## wurtzite GaN, interstitial nickel (Ni_i) diffusion, path: the lowest for long-range travel within one plane, charge 0
HSE results
remark: not checked against measurements
migration barrier: 0.91 eV
pressure derivative of the migration barrier, dE_m/dP: 0.3 Å^3
rate of change of the diffusion barrier with equibiaxial tensile strain in the (001) plane: 57 meV/%
min. dE_m/dε over orientations (uniaxial stress ∥ [100], tensile ε > 0): -4 meV/%
largest (most positive) strain coefficient of the migration energy among orientations, under uniaxial tension along [100]: 34 meV/%

## homogeneous gas-phase protolytic reaction between MoCl4 and HCOOH producing Mo(HCOO)Cl3 and HCl
transition-state theory with Eckart tunneling on CCSD(T)//ωB97X-D3(BJ) results
remark: the same calculation in ωB97M-V missed its lab check on rates; its basis overbinds saddles with such heavy atoms, so the barrier is probably too low
log10 of the high-pressure-limit rate constant (cm³ molecule⁻¹ s⁻¹) at 100 °C: -16.8
log10 of the high-pressure-limit rate constant (cm³ molecule⁻¹ s⁻¹) at 200 °C: -16.1
log10 of the high-pressure-limit rate constant (cm³ molecule⁻¹ s⁻¹) at 300 °C: -15.6
log10 of the high-pressure-limit rate constant (cm³ molecule⁻¹ s⁻¹) at 400 °C: -15.2

## CH3CH_ad → CH2CH_ad + H_ad on δ-Ni2Si (100) (Ni-terminated, axes b < a < c)
r²SCAN+rVV10//rev-vdW-DF2 results
remark: the same calculation in rev-vdW-DF2 missed its lab check
activation energy from the adsorbed reactant: 0.21 eV

## glassy InGaZnO4, Ga atom (bonded to 4 O; 2.63 Å from the defect) at an O vacancy (charge +2; the missing O was bonded to 2 Ga and 1 Zn; nearest metals Ga at 2.1 Å, Zn at 2.2 Å, Ga at 2.6 Å, Zn at 3.0 Å and In at 3.2 Å)
HSE06 on r²SCAN geometries results
remark: such values missed their lab check; a learned potential made the glass
quadrupole interaction constant C_Q of the ⁷¹Ga nucleus: 19.0 MHz

## Si(nPr)(OMe)3 adsorbed on amorphous SiO2 with 4.1 F per nm², coverage 0.69 × 10¹⁴ cm⁻², molecular state
r²SCAN+rVV10 results
remark: one small patch, and a learned potential made the glass; the surface is metastable, as it has a lower form
d_min(O_ads···Si_surf), nonbonded: 3.17 angstrom
largest Si-O bond length change upon adsorption: 0.012 angstrom

## Ru(EtCp)2 adsorbed on Ru(10-11)
detailed balance with unit sticking on rev-vdW-DF2 results
remark: this method missed its lab check on binding energies
log10 of the rate constant for desorption in s⁻¹ at 200 °C: -0.3
log10 of the rate constant for desorption in s⁻¹ at 300 °C: 2.8
log10 of the rate constant for desorption in s⁻¹ at 400 °C: 5.0

## aqueous conversion of [SnCl3]⁻ (trigonal pyramidal, singlet) to [SnCl3(H2O)]⁻ (seesaw, singlet), balanced with H2O(l)
ωB97M-V/SMD//B3LYP-D4 with 12 explicit outer waters and a learned potential's vibrations results
remark: not checked against measurements; unsure by about 10 kJ/mol
standard Gibbs energy change at 25 °C: 14.0 kJ/mol

## [PtCl5(H2O)]⁻ in aqueous solution, singlet state, octahedral geometry
B3LYP-D4/C-PCM with 12 explicit outer waters results
mean bond length ⟨Pt–Cl⟩: 2.357 angstrom
⟨r(Pt–OH2)⟩: 2.077 angstrom
number of H-bonds donated to outer-shell waters: 2
number of H-bonds accepted by the solute from the outer waters: 5

## β-Si3N4(0001) with surface group densities of 6.0 nm⁻² (OH) and 6.0 nm⁻² (NH), reaction O-H* + RuCpEt(CO)2 → O-RuEt(CO)2* + CpH (RuCpEt(CO)2 = dicarbonyl(cyclopentadienyl)(ethyl)ruthenium), surface cell area 1.50 nm²
rev-vdW-DF2//r²SCAN+rVV10 results
remark: r2SCAN+rVV10 missed its lab check on barriers; the slab has a lower form
Ea from the adsorbed state: 1.62 eV
ΔETS (vs. separated reactants): 1.04 eV

## HfF4(100) facet, ligand transfer F* + SiCl4 → Cl* + SiFCl3, which hands Cl to a top Hf atom (originally bonded to 6 F), 1.52 nm² supercell
r²SCAN+rVV10 results
remark: not checked against measurements
reactant adsorption energy before reaction (negative means binding): -0.60 eV
reaction energy from the separated reactants to the separated products: -0.30 eV
final-state energy before desorption, relative to the separated reactants: -0.73 eV
energy change on desorption of the gaseous product: 0.42 eV

## clean Mo(110), bis(tert-butylimido)bis(dimethylamido)molybdenum adsorbed on a full inhibitor layer of ethanol (bound by EtOH → C2H5O* + ½ H2; 5.9 per nm²), surface cell area 1.54 nm²
rev-vdW-DF2//r²SCAN+rVV10 results
remark: not checked against measurements
adsorption energy for molecular (undissociated) adsorption, negative if favourable: -0.65 eV

## α-Al2O3 in R-3c, Si on Al's site next to a vacancy of Al, charge +1, spin 3/2, about C3 symmetry, nucleus: O with 4 Al at 1.85 to 2.03 Å, 2.74 Å from the atom with the most spin, mean of 3 alike
DD-PBE0 on HSE06 geometries results
remark: the ground state is unsure
¹⁷O A_iso: -0.95 MHz
anisotropic ¹⁷O hyperfine coupling constant b (A∥ = a + 2b): -1.06 MHz
¹⁷O quadrupole coupling constant: 1.93 MHz
site spin magnetisation (Voronoi-cell integration): 0.017 electrons

## CdI2-type HfTe2, r²SCAN geometry
r²SCAN + Boltzmann transport with a constant relaxation time results
remark: this method missed its lab check on Hall coefficients for a constant mean free path; without dispersion, so weakly bound layers or chains may lie too far apart; its Fermi surface is small, so slight doping could change this greatly; it has a gap, or nearly one, in some functional, so may be no metal; the lattice has imaginary phonons at 295 K in one or more functionals; the mean Hall coefficient's sign depends on the scattering that is assumed; so anisotropic that a polycrystal's value can lie far from the mean
low-field Hall coefficient R0 for H ∥ a at T = 295 K: -99.8 ×10⁻¹⁰ m³/C
RH (ordinary, B → 0, B ∥ c, T = 295 K, negative if electron-like): 569 ×10⁻¹⁰ m³/C
directional mean of the ordinary Hall coefficient for ωcτ ≪ 1 at 295 K (RH < 0 for electrons): 123 ×10⁻¹⁰ m³/C

## [GeCl(H2O)2]⁺(aq), three-coordinate pyramidal, singlet
B3LYP-D4/C-PCM with no outer waters results
largest harmonic wavenumber: 3756 cm-1

## gas-phase reaction Ir(allyl)(cod) + NH3 → Ir(NH2)(cod) + propene, cod: 1,5-cyclooctadiene
ωB97M(2)//PBE0-D3(BJ) results
remark: not checked against measurements; the saddle lies below the separated products; the barrier from the reactants' complex may be much higher
one-step enthalpic barrier at 298 K, measured from the isolated reactants: 61.7 kJ/mol

## hcp Ru(0001) / Ti-terminated C49 TiSi2(010) junction, stacking from bottom to top, 12:6 coincidence cell, strain ≤ 1.8%, close-packed rows rotated by 14° from one crystal to the next
r²SCAN + Landauer transport results
remark: this method missed its lab check on sharp joins of pure metals; an idealized interface
AR: 7.02 fΩ m²
mean probability of electron backscattering into the lower Ru for incidence from that side: 93.8 %
mean interface reflection probability for electrons from the upper TiSi2: 52.1 %
Landauer–Büttiker conductance per unit area: 0.1039 ×10¹⁵ S/m²

## reaction RhCp(CO)2* → Rh(CO)2* + (Cp)* on Rh(111) precovered with 1.9 (Cp) per nm², supercell area of 1.57 nm²
r²SCAN+rVV10//rev-vdW-DF2 results
remark: the same calculation in rev-vdW-DF2 missed its lab check on clean surfaces' barriers; DFT didn't follow the whole path; the slab's lower magnetic state isn't used; the clean surface's value is doubtful; it binds differently on the clean surface
TS energy shift, covered minus clean surface, gas-referenced: 0.39 eV

## [Sn(OH)(H2O)5]³⁺(aq), singlet state, octahedral geometry
ωB97M-V/SMD//B3LYP-D4 with no outer waters results
IAO-derived charge on the tin atom: 2.11 e
⟨q_IAO⟩ of the H₂O ligands: 0.27 e
hydroxo ligand charge q(OH) from IAO population analysis: -0.46 e
max q_IAO(H): 0.471 e

## gas-phase dipolar dissociation e⁻ + H2O2 → OH⁺ + OH⁻ + e⁻, parent molecule: hydrogen peroxide
B2GP-PLYP-D3(BJ)//ωB97X-D3(BJ) results
remark: not checked against measurements
thermodynamic energy threshold E_thr at 0 K: 13.10 eV

## gas-phase dissociative ionization e⁻ + ZrCl2(NMe2)2 → ZrCl(NMe2)2⁺ + Cl + 2 e⁻
r²SCAN-D4//ωB97X-D3(BJ) results
remark: not checked against measurements
thermodynamic energy threshold E_thr at 0 K: 11.14 eV

## Ta-doped 2H-MoS2 (P63/mmc) with 4.17% of Mo sites substituted (7.7×10²⁰ cm⁻³), layered bulk, neutral dopants in a periodic supercell, undoped r2SCAN+rVV10 lattice parameters, without SOC
r²SCAN on r²SCAN+rVV10 geometries results
remark: not checked against measurements
VBM position above EF: 0.352 eV
Fermi level position below the conduction band minimum: 1.343 eV

## an O vacancy in amorphous Ga-Zn oxide (Ga:Zn = 1:2)
r²SCAN results
remark: a learned potential made the glass; probably too shallow; leaves out levels buried in the valence band
σ(occupied KS defect level) over sites, q = 0: 0.28 eV

## Cl⁻ + ZrHCl2⁺ ion-pair channel of gas-phase ZrHCl3 under electron impact
r²SCAN-D4//ωB97X-D3(BJ) results
remark: not checked against measurements
thermodynamic energy threshold E_thr at 0 K: 9.15 eV

## the aqueous cleavage of the Sn-O bond of Sn(OH)3-OSn(OH)3 (a cluster model of SnO2) by acid hydrolysis with H3O⁺, 4 further explicit waters, etchant at 1 mol/L, hydrolysis
ωB97M-V/C-PCM//B3LYP-D4 results
remark: this method missed its lab check; includes the metal's uptake of water; the metal may hold too few waters; forms with a further bridge, which can be much lower, were left out
relative Gibbs energy of the pre-reactive complex (25 °C, separated reactants as zero): -70.3 kJ/mol
ΔG‡ (Sn–O cleavage, 25 °C, vs. separated reactants): -32.9 kJ/mol
ΔGPC relative to isolated reactants (T = 25 °C): -68.0 kJ/mol